compound; symmetry; method; result
trigonal InSbSSe₂; P3m1, No. 156; PET-OMat-S+D3(BJ) (machine-learned potential); "elastic tensor component C44 10.72 GPa; ν (Hill average) 0.328"
trigonal Cd₃HgZn₂Te₆ (cadmium mercury zinc telluride); P3m1, No. 156; PET-OMat-S (machine-learned potential); "elastic tensor component C44 13.37 GPa; ν (Hill average) 0.319"
rhombohedral ordered Hf₀.₇₅Ti₀.₂₅S₂; R3̄m, No. 166; PET-OMat-S+D3(BJ) (machine-learned potential); "elastic tensor component C44 6.16 GPa; ν (Hill average) 0.276"
tetragonal Ta-Pt compound TaPt₈; I4/mmm, No. 139; PET-OMAD-S (machine-learned potential); "elastic tensor component C44 115.3 GPa; ν (Hill average) 0.347; aggregate compressional wave velocity V_P 4.248 km/s; polycrystalline transverse sound velocity 2.054 km/s; Debye temperature (elastic) 277.8 K"
BSi2P; I-42d; PET-OMat-S+D3(BJ) (machine-learned potential); "elastic tensor component C44 115.8 GPa; ν (Hill average) 0.191; estimated Vickers hardness (empirical correlation) 14.50 GPa; aggregate compressional wave velocity V_P 9.602 km/s; polycrystalline transverse sound velocity 5.937 km/s; Debye temperature (elastic) 791.8 K"
Mn2Fe4Ni; R-3m; MEAM (force field); "elastic tensor component C44 37.61 GPa; ν (Hill average) 0.370; aggregate compressional wave velocity V_P 5.358 km/s; polycrystalline transverse sound velocity 2.433 km/s; Debye temperature (elastic) 358.3 K"
rhombohedral CdInSbS; R3m, No. 160; MACE-MPA-0+D3(BJ) (machine-learned potential); "elastic tensor component C44 12.69 GPa; ν (Hill average) 0.366; aggregate compressional wave velocity V_P 3.541 km/s; polycrystalline transverse sound velocity 1.626 km/s; Debye temperature (elastic) 175.6 K"
trigonal CoPtNi₂Si₅ (cobalt platinum nickel silicide); P3m1, No. 156; MACE-MPA-0 (machine-learned potential); "elastic tensor component C44 45.18 GPa; ν (Hill average) 0.385; aggregate compressional wave velocity V_P 5.580 km/s; polycrystalline transverse sound velocity 2.414 km/s; Debye temperature (elastic) 339.1 K"
trigonal NaAg₂TlSe₂ (sodium silver thallium selenide); P3̄m1, No. 164; DFT (PBEsol); "elastic tensor component C44 14.40 GPa; ν (Hill average) 0.324; aggregate compressional wave velocity V_P 2.846 km/s; polycrystalline transverse sound velocity 1.452 km/s; Debye temperature (elastic) 169.3 K"
trigonal RbCdSbCl₆; P312, No. 149; DFT (PBEsol); "elastic tensor component C44 6.20 GPa; ν (Hill average) 0.343; aggregate compressional wave velocity V_P 2.634 km/s; polycrystalline transverse sound velocity 1.287 km/s; Debye temperature (elastic) 135.1 K"
tetragonal Co-Pd-Ni compound CoPdNi₄; P4mm, No. 99; MACE-MPA-0 (machine-learned potential); "elastic tensor component C44 130.4 GPa; ν (Hill average) 0.300; aggregate compressional wave velocity V_P 5.920 km/s; polycrystalline transverse sound velocity 3.163 km/s; Debye temperature (elastic) 462.6 K"
tetragonal Y-Ru-Ni compound Y₃RuNi₂; P4/mmm, No. 123; MACE-MPA-0 (machine-learned potential); "elastic tensor component C44 31.97 GPa; ν (Hill average) 0.312; aggregate compressional wave velocity V_P 4.484 km/s; polycrystalline transverse sound velocity 2.345 km/s; Debye temperature (elastic) 289.0 K"
hexagonal NaBC; P6̄m2, No. 187; HSE06 hybrid DFT; "elastic tensor component C44 48.67 GPa; ν (Hill average) 0.186; aggregate compressional wave velocity V_P 10.53 km/s; polycrystalline transverse sound velocity 6.545 km/s; Debye temperature (elastic) 1016 K"
tetragonal Zr₂TaSi₂ (zirconium tantalum silicide); P4/mbm, No. 127; DFT (PBEsol); "elastic tensor component C44 134.8 GPa; ν (Hill average) 0.222"
trigonal Zr-Co-In compound Zr₃Co₈In; P3m1, No. 156; SevenNet-0 (machine-learned potential); "elastic tensor component C44 35.03 GPa; ν (Hill average) 0.383"
tetragonal Ta-Co-Al compound TaCo₄Al₃; I4/mmm, No. 139; PET-OMat-S (machine-learned potential); "elastic tensor component C44 118.2 GPa; ν (Hill average) 0.300; aggregate compressional wave velocity V_P 5.889 km/s; polycrystalline transverse sound velocity 3.148 km/s; Debye temperature (elastic) 451.9 K"
Y5P4Sb; R-3m; PET-OMat-S (machine-learned potential); "elastic tensor component C44 63.18 GPa; ν (Hill average) 0.238; aggregate compressional wave velocity V_P 5.449 km/s; polycrystalline transverse sound velocity 3.195 km/s; Debye temperature (elastic) 365.5 K"
hexagonal TaNb₄V₂N₇ (tantalum niobium vanadium nitride); P6̄m2, No. 187; PET-OMat-S (machine-learned potential); "elastic tensor component C44 179.5 GPa; ν (Hill average) 0.234"
rhombohedral CsCrSe₂ (cesium chromium selenide); R3m, No. 160; DFT (PBEsol); "elastic tensor component C44 26.44 GPa; highest spin magnetic moment among all atomic sites 2.997 Bohr magnetons; ν (Hill average) 0.259; aggregate compressional wave velocity V_P 3.881 km/s; polycrystalline transverse sound velocity 2.212 km/s; Debye temperature (elastic) 249.8 K"
Au3In4Sn2; I-4m2; PET-OMat-S (machine-learned potential); "elastic tensor component C44 15.73 GPa; ν (Hill average) 0.349; aggregate compressional wave velocity V_P 2.638 km/s; polycrystalline transverse sound velocity 1.269 km/s; Debye temperature (elastic) 144.7 K"
PdAuAl4; P4/mmm; MACE-MPA-0 (machine-learned potential); "elastic tensor component C44 51.91 GPa; ν (Hill average) 0.331; aggregate compressional wave velocity V_P 5.060 km/s; polycrystalline transverse sound velocity 2.544 km/s; Debye temperature (elastic) 324.4 K"
rhombohedral YInSe₂ (yttrium indium selenide); R3m, No. 160; r2SCAN meta-GGA; "elastic tensor component C44 14.49 GPa; ν (Hill average) 0.286; aggregate compressional wave velocity V_P 3.488 km/s; polycrystalline transverse sound velocity 1.908 km/s; Debye temperature (elastic) 206.6 K"
CsHBr2; I4/mcm; vdW-DF3-opt2; "elastic tensor component C44 4.01 GPa; maximum zone-centre phonon frequency ω_max of the modelled cell 906.3 cm⁻¹; ν (Hill average) 0.337; aggregate compressional wave velocity V_P 2.278 km/s; polycrystalline transverse sound velocity 1.130 km/s; Debye temperature (elastic) 117.3 K"
rhombohedral Ni₂Se₃ (nickel selenide); R3̄c, No. 167; PET-OMat-S (machine-learned potential); "elastic tensor component C44 32.08 GPa; ν (Hill average) 0.354; aggregate compressional wave velocity V_P 4.524 km/s; polycrystalline transverse sound velocity 2.148 km/s; Debye temperature (elastic) 277.5 K"
tetragonal ordered AlP₀.₅As₀.₅; P4/mmm, No. 123; GFN1-xTB (tight binding); "elastic tensor component C44 26.54 GPa; ν (Hill average) 0.297; aggregate compressional wave velocity V_P 6.049 km/s; polycrystalline transverse sound velocity 3.252 km/s; Debye temperature (elastic) 422.5 K"
VRu3Te6; R-3; PET-OMat-S (machine-learned potential); "elastic tensor component C44 58.90 GPa; maximum zone-centre phonon frequency ω_max of the modelled cell 239.1 cm⁻¹; ν (Hill average) 0.269; aggregate compressional wave velocity V_P 4.052 km/s; polycrystalline transverse sound velocity 2.278 km/s; Debye temperature (elastic) 267.0 K"
hexagonal Ni-In compound Ni₃In₂; P6₃/mmc, No. 194; MACE-MPA-0 (machine-learned potential); "elastic tensor component C44 37.77 GPa; ν (Hill average) 0.284; aggregate compressional wave velocity V_P 4.282 km/s; polycrystalline transverse sound velocity 2.351 km/s; Debye temperature (elastic) 312.4 K"
Ta3Mo5; I4/mmm; SevenNet-0 (machine-learned potential); "elastic tensor component C44 31.97 GPa; ν (Hill average) 0.422; aggregate compressional wave velocity V_P 4.654 km/s; polycrystalline transverse sound velocity 1.710 km/s; Debye temperature (elastic) 226.1 K"
tetragonal MgBePb₂As₄ (magnesium beryllium lead arsenide); I4̄, No. 82; r2SCAN meta-GGA; "elastic tensor component C44 36.02 GPa; ν (Hill average) 0.282; aggregate compressional wave velocity V_P 3.888 km/s; polycrystalline transverse sound velocity 2.141 km/s; Debye temperature (elastic) 239.4 K"
rhombohedral ordered Hg₀.₆Zn₀.₄Te; R3m, No. 160; DFT (PBEsol); "elastic tensor component C44 15.17 GPa; ν (Hill average) 0.333; aggregate compressional wave velocity V_P 3.051 km/s; polycrystalline transverse sound velocity 1.528 km/s; Debye temperature (elastic) 161.0 K"
tetragonal TiVGe (titanium vanadium germanide); I4/mmm, No. 139; PET-OMat-S (machine-learned potential); "elastic tensor component C44 69.97 GPa; ν (Hill average) 0.329"
tetragonal Hf-Fe-Cu compound Hf₂FeCu; P4/mmm, No. 123; PET-OMat-S (machine-learned potential); "elastic tensor component C44 47.71 GPa; ν (Hill average) 0.347; aggregate compressional wave velocity V_P 4.010 km/s; polycrystalline transverse sound velocity 1.941 km/s; Debye temperature (elastic) 256.7 K"